DFT (r2SCAN) gives Au6Cu5Ni [Immm] a density of states at the Fermi level of 0.33 per eV per atom.
DFT (r2SCAN) predicts that Pd5PtY6 [Cmmm] has a density of states at the Fermi level of 0.58 per eV per atom.
DFT (r2SCAN) gives In2MgPd4Y [R-3m] a density of states at the Fermi level of 0.32 per eV per atom.
DFT (r2SCAN) gives TiTa2W3 [P4/mmm] a density of states at the Fermi level of 1.05 per eV per atom.
DFT (r2SCAN) predicts that Au5MnZn4 [P4/mmm] has a density of states at the Fermi level of 0.28 per eV per atom.
DFT (r2SCAN) predicts that AsLaPt3 [P4/nmm] has a density of states at the Fermi level of 0.36 per eV per atom.
DFT (r2SCAN) predicts that AgCaGaSr [F-43m] has a density of states at the Fermi level of 0.69 per eV per atom.
r²SCAN+U predicts that La2CoO5 [Pnma] has a density of states at the Fermi level of 0.22 per eV per atom.
DFT (r2SCAN) gives BaGa2Mg4 [Cmmm] a density of states at the Fermi level of 0.46 per eV per atom.
DFT (r2SCAN) gives BaSiZn [P63/mmc] a density of states at the Fermi level of 0.22 per eV per atom.
DFT (r2SCAN) predicts that ScAl3 [P63/mmc] has a density of states at the Fermi level of 0.24 per eV per atom.
DFT (r2SCAN) gives La3Ru2In2 [Pnma] a density of states at the Fermi level of 0.52 per eV per atom.